Simulation summary

the reaction CH2NC(CH3)NC* → CHNC(CH3)NC* + H* on Ir(111) was studied in r2SCAN+rVV10//rev-vdW-DF2 (remark: not checked against measurements), where its ΔE of reaction with adsorbates at infinite separation equals -0.20 eV.

Within binary-encounter-Bethe (BEB) theory on Hartree-Fock orbitals with an ωB97M-V threshold, gaseous MnCl3 (name: manganese trichloride) (remark: not checked against measurements; its ionization threshold is unsure; Hartree-Fock's electronic state may differ from DFT's) is found to have a Maxwellian electron-impact ionization rate coefficient at T$_e$ = 2 eV of 1.4e-16 m³/s, a Maxwellian electron-impact ionization rate coefficient at T$_e$ = 3 eV of 1.6e-15 m³/s, a Maxwellian electron-impact ionization rate coefficient at T$_e$ = 5 eV of 1.3e-14 m³/s and a Maxwellian electron-impact ionization rate coefficient at T$_e$ = 10 eV of 7.5e-14 m³/s.

the gas-phase dissociative ionization e⁻ + GeF(OH)2 → Ge(OH)2 + F⁺ + 2 e⁻ was studied in r2SCAN-D4//ωB97X-D3(BJ) (remark: not checked against measurements), where its thermochemical threshold at 0 K equals 20.82 eV.

K migration by the interstitial mechanism in bixbyite In2O3 [Ia-3] (path: the lowest for long-range travel, charge +1) was studied in DFT-PBEsol (remark: not checked against measurements), where its activation energy for migration equals 1.64 eV.

Within RPBE//rev-vdW-DF2, SiCl$_3$CH$_3$ bound to the Si-terminated (210) face of HfSi (unit cell with b < c < a) (remark: the same calculation in rev-vdW-DF2 missed its lab check) is found to have an adsorption energy (negative values indicate binding) of 0.13 eV and an E$_f$ (vs. CH$_4$(g), SiH$_4$(g), HCl(g), H$_2$(g)) of -1.83 eV.

one Xe atom on free-standing monolayer h-BN with a four-atom hole (one N and its three neighbours) whose 6 rim atoms are replaced by O was studied in HSE06-D3(BJ) on r2SCAN+rVV10 geometries (remark: r2SCAN+rVV10 missed its lab check on the few such cases measured), where its physical adsorption energy (negative = energetically favorable) equals -0.203 eV.

A Cl atom (in Cl4W; bonded to W; one of 2 alike) of reacted WCl6 (split into Cl4W (on Ni and Si) and 2 × Cl (on Si)) on bare NiSi(010), in the setting Pnma, whose b is the shortest axis (coverage 0.89 per nm²) was studied in PBEsol ΔSCF on r2SCAN+rVV10 geometries (remark: not checked against measurements; the thin slab distorts; the surface is metastable, as it has a lower form; other products may be lower), where its ΔBE(Cl 2p3/2) vs. Cl bonded to W in WCl$_6$(g) (adsorbate-free surface work function Φ added) equals -2.84 eV.

Within ωB97M-V/C-PCM//B3LYP-D4, the aqueous cleavage of the Ge-Ge bond of GeH2(GeH3)-GeH3 (a cluster model of germanium) by HO2⁻ (keeping its O-O bond) (3 further explicit waters, etchant at 1 mol/L, direct path with no adduct) (remark: this method missed its lab check; no saddle was found, so a constrained structure stands in for it; a structure keeps a stray imaginary mode) is found to have a ΔG(TS1) vs. separated reactants (Ge-O forms, Ge-Ge breaks, 25 °C) of 93.7 kJ/mol.

RuI$_2$(CO)$_2$⁺ → CO⁺ + RuI$_2$(CO) (gas phase) was studied in ωB97M-V//ωB97X-D3(BJ) (remark: not checked against measurements), where its D(0 K) equals 7.23 eV.

La$_7$Ni$_{16}$ [I$\bar{4}$2m] (after r2SCAN structural relaxation) was studied in r2SCAN + spin-orbit coupling, where its mean Fermi velocity v$_F$ equals 1.85 ×10⁵ m/s.

A carbon-for-oxygen substitution (CO) in ordered Hf$_{0.5}$Zr$_{0.5}$O$_2$ [Pc] (polar orthorhombic phase, Hf and Zr in alternate (001) planes, charge +2, on the O site with 2 Hf at 2.12 to 2.24 Å and 2 Zr at 2.15 to 2.26 Å, atom: C with 2 O at 1.48 to 1.50 Å, 1 Hf at 2.18 Å and 2 Zr at 2.22 to 2.81 Å, part of the defect) was studied in PBEsol ΔSCF on r2SCAN geometries (remark: such values missed their lab check), where its C 1s BE shift referenced to the carbon-on-oxygen defect with charge -2 equals 4.96 eV.

Within transition-state theory on HSE06-D3(BJ)//r2SCAN+rVV10, the reaction O-H* + AlMe2(OiPr) → O-AlMe(OiPr)* + CH4 (first ligand exchange) on α-cristobalite SiO$_2$(101) surface with a single-silanol density of 4.9 nm⁻² (1.63 nm² slab cell) (remark: r2SCAN+rVV10 missed its lab check on barriers) is found to have a log10 of the rate constant in s⁻¹ from the adsorbed state at 100 °C of 6.9, a log10 of the rate constant in s⁻¹ from the adsorbed state at 200 °C of 8.3, a log10 of the rate constant in s⁻¹ from the adsorbed state at 300 °C of 9.2 and a log10 of the rate constant in s⁻¹ from the adsorbed state at 400 °C of 9.9.

Within rev-vdW-DF2, NH$_3$ adsorbed on the Cu (111) facet is found to have a ΔE$_{ZPE}$,ads of 0.09 eV, a net atoms-in-molecules (AIM) charge of the adsorbate of 0.10 e, an adsorbate-induced work function change, one adsorbate per 0.9 nm² of -0.97 eV and a top harmonic vibrational frequency of the adsorbed species of 3451 cm^-1.

Within DD-r2SCAN, Hf on C's site in C [Fd-3m] (net spin 1 μB at charge +1 and 0 μB at charge 0) (remark: from an extrapolated curve; such barriers missed their lab check, and real ones can be far lower) is found to have a height of the crossing point above the initial-state minimum in the configuration coordinate diagram, hole capture at q = 0 of 0.12 eV.

The reaction ZnCl2(PMe3)2* + 2 H* (on O) → Zn vacancy holding 2 H + ZnCl2(PMe3)2(g) at a top Zn atom (originally bonded to 3 O) on pristine wurtzite ZnO(10$\bar{1}$0) (lateral cell area of 1.34 nm²) was studied in rev-vdW-DF2//r2SCAN+rVV10 (remark: not checked against measurements; a state may be metastable), where its etch product desorption energy equals 3.09 eV.

the fifth intermediate in the aqueous cleavage of the Si-N bond of Si(NH2)3-N(SiH3)2 (a cluster model of silicon nitride) by HF with acetic acid (3 further explicit waters, etchant at 1 mol/L, its parts already together, associative path; at this point: adduct) was studied in ωB97M-V/SMD//B3LYP-D4, where its Wiberg index of the scissile Si–N bond to the leaving group equals 0.43, its IAO-derived charge of the silicon center equals 1.75 e and its leaving N atom charge (IAO) equals -1.10 e.